DFT results

When Ga2Al2NAs3 (space group P3m1) is calculated with r²SCAN, the density is 4.626 g/cm³, the mean distance to the nearest neighbour is 2.234 Å, the lattice constant a is 3.801 Å, the lattice constant c is 12.40 Å and the mean distance from the N site to its 4 nearest neighbours is 2.142 Å. We ran PBEsol on NiCo₃Ge₃Si (space group R3, no. 146) and found that its density is 8.545 g/cm³, its mean distance to the nearest neighbour is 2.351 Å, its lattice constant a is 6.427 Å, its lattice constant c is 7.847 Å and its mean distance from the Ni site to its 13 nearest neighbours is 2.599 Å. When fluorite-type neptunium dihydride ((001)-plane biaxial strain: +1.6%) is calculated with PBEsol (remark: not the ground state), the density is 11.62 g/cm³, the mean distance to the nearest neighbour is 2.231 Å, the shortest distance from Np to its first shell of neighbours is 2.231 Å, the longest distance from Np to its first shell of neighbours is 2.231 Å and the strain normal to the (001) plane is -2.682 %. Experimentally, unstrained NpH2 (fluorite, Fm-3m) has a density of 10.41 g/cm³. We ran PBEsol on Co2Nb3Ge4 (space group C2/m) and found that its density is 8.570 g/cm³, its mean distance to the nearest neighbour is 2.386 Å, its lattice constant a is 9.874 Å, its lattice constant b is 3.888 Å, its lattice constant c is 7.429 Å and its β of the conventional cell is 111.0 °.